Simulation summary

orthorhombic GaAsSe (Pbam) by HSE06 with spin-orbit coupling => excess of the least direct gap over the band gap by HSE06 with spin-orbit coupling 0.09 eV, narrowing of HSE06's band gap by spin-orbit coupling 0.01 eV
monoclinic Ca3TeO6 (111) surface (P2_1/c) by r2SCAN => surface energy 1.41 J/m²